Compound  Symmetry  System  Method  Remark  Result  observed
tetragonal CaMgY$_2$  P4/mmm  -  r2SCAN  -  interband ε$_2$ at 3 eV 5.4; interband ε$_2$ at 5 eV 3.0  -
cubic AmBr$_6$NaRb$_2$  Fm$\bar{3}$m  -  r²SCAN+rVV10 shifted to the HSE06 gap  -  long-wavelength refractive index 1.69; optical dielectric constant 2.87; index of refraction n for 589 nm light 1.73; direct absorption edge (α = 1 μm⁻¹) 2.67 eV; computed offset of the absorption onset above the band gap 0.12 eV; direct absorption edge (α = 10 μm⁻¹) 6.20 eV  -
monoclinic CH$_4$N$_8$O$_4$  Pc  -  r²SCAN+rVV10  -  average Bader volume of C 5.1 Å³; average Bader volume of H 2.1 Å³; average Bader volume of O 14.4 Å³; average Bader volume of N 11.7 Å³  -
hexagonal AlCo$_3$Zr$_2$  P6$_3$/mmc  -  r2SCAN  -  optical absorption per unit volume of a small spherical particle in water between 400 and 700 nm 13 μm²/μm³; optical absorption per unit volume of a small spherical particle in water between 700 and 1350 nm 3.6 μm²/μm³  -
CaCoF5  Cm  -  r²SCAN+U  -  hole effective mass at 5 degrees from the crystallographic a direction 22 m0; hole mass 5° off the ab-plane normal 29 m0  -
Na2CoCuH6  P-3m1  -  r2SCAN  -  in-plane (ab) electron effective mass 0.85 m0; c-axis electron effective mass 0.45 m0  -
Sr4AgZn2  I4/mmm  -  r2SCAN  -  V/N 34 Å³ per atom  -
rhombohedral InS$_2$Te  R$\bar{3}$m  -  r²SCAN+rVV10  -  L* 62; redness (a*) 13; CIELAB b* 11; CIELAB chroma 17  -
RaRuF6  R-3m  -  HSE06  -  computed VBM–CBM gap 2.4 eV  -
monoclinic Ag$_6$Ga$_5$In  C2/m  -  r2SCAN  -  ⟨q$_{Bader}$⟩(Ag) -0.16 e; ⟨q$_{Bader}$⟩(In) 0.31 e; ⟨q$_{Bader}$⟩(Ga) 0.13 e  -
orthorhombic F$_2$Ni  Pbcn  -  r²SCAN+U  -  rigidity modulus 46.8 GPa; Young's modulus 124 GPa; negative ratio of transverse to axial strain 0.33; mass density 4.89 g/cm^3; B 117 GPa; universal elastic anisotropy (A$_U$) 0.63  F2Ni (P42/mnm): shear modulus 45.9 GPa, density 4.72 g/cm³ (pycnometry in benzene), bulk modulus 120.7 GPa (adiabatic); F2Ni (rutile, P42/mnm): Poisson's ratio 0.331 (300 K, Hill average from single-crystal elastic constants, ultrasonic pulse)
Ga2Al  C2/m  -  r2SCAN  -  Ga-4s N(E$_F$) per eV per Ga atom 0.079; Ga-4p N(E$_F$) per eV per Ga atom 0.26; Al-3p N(E$_F$) per eV per Al atom 0.17  -
tetragonal tungsten bronze Ba$_3$Nb$_4$O$_{15}$Zr  -  -  r2SCAN  -  V/N 14 Å³ per atom  -
MgB12H12  Cc  -  r2SCAN  -  band gap E$_g$ neglecting spin-orbit coupling (r2SCAN) 5.33 eV  -
V9Cr3B8  P2/m  -  r2SCAN  -  V-3d N(E$_F$) per eV per V atom 0.45; Cr-3d N(E$_F$) per eV per Cr atom 0.62; B-2p N(E$_F$) per eV per B atom 0.067  -
trigonal CdCl$_6$KTl  P312  -  r²SCAN+rVV10  -  ⟨q$_{Bader}$⟩(K) 0.87 e; ⟨q$_{Bader}$⟩(Tl) 1.41 e; ⟨q$_{Bader}$⟩(Cd) 1.23 e; ⟨q$_{Bader}$⟩(Cl) -0.59 e  -
tetragonal CuNbPdTi  P4mm  -  r2SCAN  -  size of the Nb NMR quadrupolar coupling C$_Q$ 22.8 MHz; frequency of the uppermost Nb NQR line 3.79 MHz; V$_{zz}$ at the Pd nucleus -6.42 ×10²¹ V/m²; η of the EFG at Pd 0.00; size of the Pd NMR quadrupolar coupling C$_Q$ 103 MHz; frequency of the uppermost Pd NQR line 30.8 MHz  -
rhombohedral CoPt$_2$Sc$_4$Zn  R$\bar{3}$m  -  r2SCAN  -  ⟨q$_{Bader}$⟩(Sc) 1.59 e; ⟨q$_{Bader}$⟩(Co) -0.95 e; ⟨q$_{Bader}$⟩(Pt) -2.33 e; ⟨q$_{Bader}$⟩(Zn) -0.73 e  -
NaMn2VF8  Cmmm  -  r²SCAN+U shifted to the HSE06 gap  -  refractive index n along [100] at λ = 589 nm 1.56; b-axis refractive index at 589 nm 1.47; refractive index n in the crystallographic c direction at λ = 589 nm 1.53  -
rhombohedral Ni$_5$Sn$_5$TaTi$_4$  R3m  119Sn Mössbauer spectrum  r2SCAN  -  mean isomer shift δ with respect to CaSnO$_3$ or SnO$_2$ 1.48 mm/s  -
MgMo6S8  R-3  -  r2SCAN  -  shortest Mg–S bond length 2.42 Å; shortest Mo–S bond length 2.42 Å  -
monoclinic Cs$_3$Pm$_2$SmTe$_6$  C2/m  -  r²SCAN+rVV10 shifted to the HSE06 gap  4f levels left out  computed offset of the absorption onset above the band gap 0.76 eV; direct absorption edge (α = 10 μm⁻¹) 2.73 eV; direct optical absorption coefficient α at λ = 589 nm 0.00 per μm; theoretical maximum power conversion efficiency of a 0.5 μm thick solar cell from direct absorption 6.7 %  -
trigonal Cl$_6$NaPbTl  P$\bar{3}$1c  -  r²SCAN+rVV10  -  ⟨q$_{Bader}$⟩(Na) 0.89 e; ⟨q$_{Bader}$⟩(Tl) 1.41 e; ⟨q$_{Bader}$⟩(Pb) 1.34 e; ⟨q$_{Bader}$⟩(Cl) -0.61 e  -
trigonal S$_2$SnY$_3$  P$\bar{3}$m1  -  r2SCAN  -  ρλ along the worst axis 53.5 ×10⁻¹⁶ Ω m²  -
orthorhombic Co$_3$NbTi$_2$  Imma  -  r2SCAN  -  shortest Ti–Co bond length 2.56 Å; shortest Nb–Co bond length 2.64 Å  -
Hf2BN  Cmcm  -  r2SCAN  -  hyperbolic window width 0.00 eV; average interband ε₂ between 800 and 2500 nm 35  -
Cu5Au4Al  P-1  -  r2SCAN  -  formation energy from the elements -0.1 eV/atom  -
K2CaYbP2  P-4m2  -  HSE06  -  computed min. direct gap 1.65 eV; computed band gap including spin-orbit coupling 1.04 eV; computed lowest direct energy gap with spin–orbit effects 1.10 eV  -
hexagonal Si$_5$Sr$_4$Zn$_3$  P$\bar{6}$m2  -  r2SCAN  -  L* 70; redness (a*) 3; CIELAB b* 3; CIELAB chroma 4  -
trigonal Au$_4$Ba$_3$In$_2$Zn$_2$  P$\bar{3}$m1  -  r2SCAN  -  shortest Au–Zn bond length 2.71 Å; shortest Au–In bond length 2.78 Å; shortest Ba–Au bond length 3.40 Å  -
Ti4Fe2O  Fd-3m  -  r2SCAN  -  elastic stiffness constant C$_{11}$ 313 GPa; elastic stiffness constant C$_{12}$ 82.5 GPa; elastic stiffness constant C$_{44}$ 101 GPa  -
monoclinic F$_6$RbTl$_2$W  C2/m  -  r²SCAN+U  -  N$_V$ (300 K) 9e+20 cm^-3; E(VB) − E(VB−1) in the spin channel of the valence-band maximum 0.08 eV; magnitude of the VBM offset between spin channels 2.76 eV  -